Formula	Symmetry	Method	Remark	ΔH<sub>mix</sub> relative to Sn<sub>3</sub>SiO<sub>8</sub> (C222) and Sn<sub>3</sub>SiSe<sub>8</sub> (C222) [meV per atom]
Sn<sub>3</sub>SiSeO<sub>7</sub>	C2, monoclinic	MACE-MPA-0 (machine-learned potential)	doubtful: the cell and its end members may not have kept one structure	147.1
Sn3SiSe6O2	C222	SCAN+rVV10	doubtful: it includes the strain energy of another functional's geometry	121.0